The 11 O atoms (those within 4 Å of the defect) at an O vacancy (charge +2; the missing O was bonded to 4 In; nearest metals In at 2.2 Å, In at 2.4 Å, In at 2.5 Å, In at 2.7 Å and In at 3.6 Å) in amorphous In-Ga-Zn oxide (In:Ga:Zn = 4:1:1) was studied in r²SCAN (remark: not checked against measurements; a learned potential made the glass; without the cell's charged background, about 0.2 eV higher per unit of positive charge), where its site-averaged initial-state O 1s CLBE shift relative to the same sites without the defect equals 0.31 eV.